Computed values

- platinum dialuminide (Fm-3m, #225), added C atom, on a Pt site, having kicked out the Pt atom: RPBE (remark: not checked against measurements; a lower pair with a displaced host atom isn't counted) defect formation energy relative to the lowest-energy C site at the Pt-rich limit where a native defect becomes spontaneous 0.00 eV, defect formation energy relative to the lowest-energy C site at the Al-rich limit where a native defect becomes spontaneous 1.30 eV, relative formation energy of C (most stable site = 0) at chemical potentials midway between the two limits 0.60 eV
- copper dialuminide (I4/mcm, #140), carbon–vacancy defect pair (C(i)–V(Cu)): GGA-PBEsol (remark: not checked against measurements) defect formation energy relative to the lowest-energy C site at the Cu-rich limit where a native defect becomes spontaneous 0.97 eV, defect formation energy relative to the lowest-energy C site at the Al-rich limit where a native defect becomes spontaneous 0.08 eV, relative formation energy of C (most stable site = 0) at chemical potentials midway between the two limits 0.52 eV
- Al3Ni (Pnma), interstitial C next to a vacancy of Al, vacancy on the 4c Al site: r²SCAN (remark: not checked against measurements) defect formation energy relative to the lowest-energy C site at the Al-rich limit where a native defect becomes spontaneous 1.66 eV, defect formation energy relative to the lowest-energy C site at the Ni-rich limit where a native defect becomes spontaneous 0.50 eV, relative formation energy of C (most stable site = 0) at chemical potentials midway between the two limits 0.83 eV
- yttrium monosilicide (Cmcm, #63), carbon–vacancy defect pair (C(i)–V(Y)), in a hole beside the vacant site: RPBE (remark: not checked against measurements; probably only metastable against splitting into two defects) defect formation energy relative to the lowest-energy C site at the Y-rich limit where a native defect becomes spontaneous 5.04 eV, defect formation energy relative to the lowest-energy C site at the Si-rich limit where a native defect becomes spontaneous 1.04 eV, relative formation energy of C (most stable site = 0) at chemical potentials midway between the two limits 2.65 eV